{"compound": "hydrogenated amorphous silicon nitride (SiN:H) with 20% H", "method": "r²SCAN+rVV10", "remark": "the glass is a bond-switching model", "mass density, ρ [g/cm3]": 2.55}
{"compound": "TiAl", "space_group": "P4/mmm", "system": "randomly placed Ti atoms on Al sites, 2.9 per 100 lattice sites, or 6% of the Al sites", "method": "DFT-PBEsol", "calculated density [g/cm3]": 3.99, "volume change relative to the perfect crystal with the same number of lattice sites (uncertainty at least 0.5 percentage points) [%]": 0.3}
{"compound": "monoclinic (P21/c) ZrO2 with uncompensated vacancies on 1.56% of the O sites", "system": "clamped to the polar phase's (111) plane at 0% biaxial strain, in its own lowest orientation, Zr32O63 cell", "method": "r²SCAN+rVV10", "remark": "the monoclinic phase is strongly distorted", "theoretical density [g/cm3]": 5.733, "effective polar-mode frequency [cm⁻¹]": 293}
{"compound": "solid Ir(C15H26P)(CO) (C15H26P has SMILES CCP(CC)CC[c-]1c(C)c(C)c(C)c1C)", "system": "molecular crystal, space group P21/c, 4 formula units per primitive cell", "method": "rev-vdW-DF2", "crystal density [g/cm3]": 1.920, "cell edge length parallel to the unique axis [angstrom]": 16.556}
{"compound": "Al1 Ni1", "space_group": "Pm-3m", "system": "randomly placed interstitial C atoms, defect-to-lattice-site ratio 6.1:100, DFT site search used to set the initial position", "method": "DFT-PBEsol", "remark": "the interstitials may not be on their most stable site; many interstitials left their starting site; a cell changed shape, which a film might not allow; not fully relaxed", "calculated density [g/cm3]": 5.88, "volume change relative to the perfect crystal with the same number of lattice sites (uncertainty at least 0.5 percentage points) [%]": 5.2}
{"compound": "monoclinic P21/c phase of Hf0.5Zr0.5O2 with 6.25 cat.% Sn and an uncompensated O-vacancy site fraction of 3.12%", "system": "relaxed lattice parameters and positions (zero stress), one Hf15Zr15Sn2O62 SQS, no configurational averaging", "method": "r²SCAN+rVV10", "theoretical density [g/cm3]": 7.930, "effective polar-mode frequency [cm⁻¹]": 336}
{"compound": "solid Cu2(C12H30N5Si2)2 (C12H30N5Si2 has SMILES CN(C)C(=N[Si](C)(C)C)N=C([N-][Si](C)(C)C)N(C)C)", "system": "crystal of discrete molecules packed in C2/c, 2 f.u. in the primitive cell", "method": "rev-vdW-DF2", "crystal density [g/cm3]": 1.306, "cell edge length parallel to the unique axis [angstrom]": 15.574}
{"compound": "monoclinic HfO2 (P21/c) alloyed with Al and Nb at 12.5% and 12.5% of the metal sites, respectively", "system": "relaxed lattice parameters and positions (zero stress), one Hf24Al4Nb4O64 SQS, no configurational averaging", "method": "r²SCAN+rVV10", "theoretical density [g/cm3]": 9.022, "effective polar-mode frequency [cm⁻¹]": 340}
{"compound": "Ta-doped polar orthorhombic (Pca2_1) ZrO2 with Ta on 12.5% of the cation sites and compensating vacancies on 3.12% of the cation sites", "system": "relaxed lattice parameters and positions (zero stress), one Zr27Ta4O64 SQS, no configurational averaging", "method": "r²SCAN+rVV10", "theoretical density [g/cm3]": 6.528, "effective polar-mode frequency [cm⁻¹]": 299}
{"compound": "polar orthorhombic (Pca21) ZrO2 with Y on 6.25% of the cation sites and compensating vacancies on 1.56% of the O sites, with the dopants filling adjacent cation planes in turn, normal to the polar phase's b axis", "system": "stress-free, Zr30Y2O63 cell", "method": "r²SCAN+rVV10", "theoretical density [g/cm3]": 5.943, "effective polar-mode frequency [cm⁻¹]": 295}
{"compound": "solid Ti(C5Me5)(C5H7N2)Cl2 (C5H7N2 has SMILES Cc1cc(C)[n-]n1)", "system": "crystal of discrete molecules packed in P-1, 2 f.u. in the primitive cell", "method": "rev-vdW-DF2", "crystal density [g/cm3]": 1.428}
{"compound": "cation-codoped polar orthorhombic HfO2 containing Y (6.25% of cation sites) and Ta (6.25% of cation sites)", "system": "film orientation (001), 0% biaxial strain, Hf28Y2Ta2O64 simulation cell, one quasi-random structure", "method": "r²SCAN+rVV10", "theoretical density [g/cm3]": 10.223, "effective polar-mode frequency [cm⁻¹]": 306}
{"compound": "amorphous form of Ta2O5", "method": "r²SCAN+rVV10", "remark": "a learned potential made the glass", "mass density, ρ [g/cm3]": 7.82}
{"compound": "P42/nmc-phase HfO2 whose cation sites are 6.25% La and whose O sites are 1.56% vacant, the vacancies compensating the dopant", "system": "on a (111) polar-phase template at 0% epitaxial strain, in its own energetically favored orientation, one Hf30La2O63 quasirandom configuration", "method": "r²SCAN+rVV10", "remark": "the tetragonal cell is distorted, and is tetragonal only on average", "theoretical density [g/cm3]": 10.205, "effective polar-mode frequency [cm⁻¹]": 239}
{"compound": "wurtzite GaN", "system": "(0001) film at -2% biaxial strain", "method": "r²SCAN+rVV10", "theoretical density [g/cm3]": 6.341, "effective frequency of polar phonons polarised perpendicular to c [cm⁻¹]": 585, "effective polar phonon frequency along c [cm⁻¹]": 557}
{"compound": "monoclinic (P21/c) Hf0.5Zr0.5O2 with Al on 6.25% of the cation sites and compensating vacancies on 1.56% of the O sites", "system": "clamped to the polar phase's (001) plane at -3% biaxial strain, in its own lowest orientation, one quasi-random Hf15Zr15Al2O63 cell", "method": "r²SCAN+rVV10", "theoretical density [g/cm3]": 8.016, "effective polar-mode frequency [cm⁻¹]": 365}